Simulation summary

## clean Cu(111) surface, reaction [C6H6N]* + Hf(MeCp)2Me2 → Me* + [C6H6N]Hf(MeCp)2Me (Hf(MeCp)2Me2 = dimethylbis(methylcyclopentadienyl)hafnium) at a full inhibitor layer of aniline (bound by aniline → C6H6N* + ½ H2; 5.4 per nm²), lateral cell area 1.48 nm², under 10 Pa of gas
transition-state theory on rev-vdW-DF2//r2SCAN+rVV10 results
remark: not checked against measurements; a surface atom is drawn up, over an unknown barrier; the separated products may be too high; with estimated vibrations
−k_B d ln k_des/d(1/T) of the gaseous product at 250 °C: 1.10 eV
log10 k in s⁻¹ for the product desorption step at 250 °C: 8.4

## bare TiN(100) slab, reaction [C8H17O3P]H* + MoCl5 → [C8H17O3P]MoCl4* + HCl at a full inhibitor layer of octylphosphonic acid (bound by OctPO3H2 → PC8H18O3* + ½ H2; 5.0 per nm²), less one molecule per cell,, 1.78 nm² supercell
optB88-vdW//r2SCAN+rVV10 results
remark: not checked against measurements; an unconfirmed saddle
transition-state level, with the zero of energy at the separated reactants: 0.12 eV